Calculated properties

At the DFT (r2SCAN) level, an O atom (bonded to 2 In and 1 Ga; 3.03 Å from the defect) at an O vacancy (charge +2; the missing O was bonded to 3 In; nearest metals In at 2.3 Å, In at 2.5 Å, In at 2.7 Å, Ga at 3.2 Å and Ga at 3.6 Å) in InGaZnO<sub>4</sub> in a low-density amorphous state at 4.75 g/cm³ (remark: such values missed their lab check; a learned potential made the glass) shows a ¹⁷O C_Q of 5.92 MHz and an electric-field-gradient (EFG) asymmetry η of 0.32.
According to r2SCAN+rVV10, Cr(CO)6 adsorbed on bare cubic TaN(100), distorted (coverage 0.65 per nm², intact) (remark: the thin slab distorts; the surface is metastable, as it has a lower form; at best metastable, as a reacted form is lower in r2SCAN+rVV10) has an adsorbate net charge from Bader analysis of -2.32 e and an adsorbate-induced work function change of 0.97 eV.
At the DFT (r2SCAN) level, an O atom (bonded to 3 Ga; 2.40 Å from the defect) at an O vacancy (charge +2; the missing O was bonded to 3 Ga; nearest metals Ga at 1.9 Å, Ga at 2.0 Å, Ga at 2.1 Å, Ga at 2.7 Å and Ga at 2.9 Å) in amorphous Ga<sub>2</sub>O<sub>3</sub> (remark: such values missed their lab check; a learned potential made the glass) shows a ¹⁷O C_Q of 6.99 MHz and an electric-field-gradient (EFG) asymmetry η of 0.50.
At the ωB97M-V//PBE0-D3(BJ) level, gaseous Mo(CO)5 shows a ground-state spin multiplicity (2S+1) of 1.
According to optB88-vdW//r2SCAN+rVV10, the reaction HfCp(NMe2)3 → Hf(C5H5)(NMe2)2* + NMe2* (HfCp(NMe2)3 = (cyclopentadienyl)tris(dimethylamido)hafnium) at a full inhibitor layer of 2,2,6,6-tetramethyl-3,5-heptanedione (enol) (bound by Hthd → C11H19O2* + ½ H2; 1.3 per nm²) on Cu(111) (clean surface) (cell footprint 1.48 nm²) (remark: not checked against measurements; the inhibitors move aside, over an unknown barrier) has an energy change of reaction from isolated reactants to adsorbed products of 0.94 eV.
At the DFT (r2SCAN) level, an interstitial Y atom in amorphous hydrogenated silicon carbonitride, a-SiCN:H, containing 39 at.% H (net charge +1, mean of the cells) (remark: not checked against measurements; the glass is a bond-switching model; a lower path may be missing) shows an overall barrier to travel 10 Å from the most stable position of 3.71 eV.
At the r2SCAN+rVV10//rev-vdW-DF2 level, the reaction Mo(C6H6)2* → Mo(cyclo[CCHCHCHCHCH])(C6H6)* + H* on Mo(110) precovered with 1.7 C6H6 per nm² (1.75 nm² of surface per periodic cell) (remark: the same calculation in rev-vdW-DF2 missed its lab check on clean surfaces' barriers) shows a forward activation barrier from the adsorbed reactant of 0.74 eV and a TS energy shift, covered minus clean surface, gas-referenced of 0.53 eV.
At the a collision-limit estimate on r2SCAN-D4//PBE0-D3(BJ) level, the gas-phase reaction [Y(SH)3]2 → 2 Y(SH)3 (remark: not checked against measurements) shows a log10 of the upper-bound first-order rate constant (s⁻¹) in the high-pressure limit at 200 °C of -8.5, a log10 of the upper-bound first-order rate constant (s⁻¹) in the high-pressure limit at 300 °C of -3.5 and a log10 of the upper-bound first-order rate constant (s⁻¹) in the high-pressure limit at 400 °C of 0.0.
According to B3LYP-D4/C-PCM, the first transition state in the aqueous cleavage of the Si-Ge bond of SiH2(GeH3)-GeH3 (a cluster model of SiGe) by OH⁻ with N(CH3)4⁺ (3 further explicit waters, etchant at 1 mol/L, its parts already together, associative path; at this point: Si-O forms) (remark: a structure keeps a stray imaginary mode; the vibrations don't confirm a saddle) has an internuclear distance of the scissile Si–Ge bond to the leaving group of 2.385 Å, a magnitude of the unstable-mode frequency of 11 1/cm, a r(Si–O, forming) of 2.319 Å and an angle θ between the incipient bond and the bond to the leaving group (LG) of 82 °.
At the r2SCAN+rVV10 level, polar orthorhombic (Pca21) ZrO2 with In on 6.25% of the cation sites and compensating vacancies on 1.56% of the O sites (stress-free, one quasi-random Zr30In2O63 cell) shows a theoretical density of 6.056 g/cc and an effective frequency of the polar phonons of 303 1/cm.
According to HSE06-D3(BJ)//r2SCAN+rVV10 with a ωB97M-V cluster correction, the etch step (*Si)3Si• + CF4(g) → (*Si)3SiF + CF3(g) (the dangling bond taking F from CF4) on F-terminated Si(111) with one F per top-layer Si atom (simulation cell with a 1.15 nm² cross-section parallel to the surface) (remark: r2SCAN+rVV10 missed its lab check on barriers; semilocal DFT tends to lower or remove radicals' barriers) has a barrier height measured from the adsorbed state of 1.51 eV, a TS energy relative to separated reactants of 1.40 eV, a reverse barrier height referenced to the adsorbed products of 1.61 eV and an effective activation energy E<sub>a</sub>,eff (largest uphill climb from any state to a later one, desorption included) of 1.51 eV.
At the DFT (PBEsol) level, phosphorus in an interstitial position in 4H-SiC (4H, q = +1) (remark: from a small supercell, whose images affect the defect strongly) shows a distance between P and its 2nd closest neighboring Si atom of 2.37 Å, a P–Si stretching force constant for the 2nd nearest Si atom of 6.2 eV/Å², a distance between P and its 3rd closest Si neighbor of 2.41 Å and a P–Si bond-stretching force constant k (3rd closest Si atom) of 5.4 eV/Å².